Calculated properties

| formula | system | functional | remark | result |
|---|---|---|---|---|
| atomic H on the Si-terminated C49-TiSi2(021) surface | axes a < c < b, 1.2 H atoms/nm², most stable site | rev-vdW-DF2 | this method missed its lab check on pure metals; the real surface would probably be partly covered by its own adatoms | hydrogen adsorption energy E_ads referenced to gas-phase 1/2 H2 (negative values are exothermic) -0.35 eV |
| clean AlAs(001)-c(4×4)β | reaction Sb2(g) → Sb2* (adsorption of a growth species), 1.28 nm² cell | rev-vdW-DF2//r2SCAN+rVV10 | not checked against measurements; a bond of the slab itself opens; includes a rearrangement of the surface | adsorption energy, negative values indicate binding -1.84 eV |